compound; space group; theory; remark; formation energy [eV/atom]
trigonal Ga₃AlP₂Sb₂; P3m1; DFT (LDA); doubtful: it includes the strain energy of another functional's geometry; -0.18